Computed values

PBEsol run on NiAgSe3 (C2/m) finished: energy of formation = -0.17 eV per atom
r²SCAN run on Cr6RuPd (Pm-3, no. 200) (remark: doubtful: it includes the strain energy of another functional's geometry) finished: energy of formation = 0.39 eV per atom